First-principles data

## (100) Cd5OS4 surface (I-4m2), d_slab = 6.1 Å
HSE06 results
remark: doubtful: the cells may differ in a second way, such as a distortion that only some of them made, so their differences needn't come from the stated change
calculated bandgap energy: 1.96 eV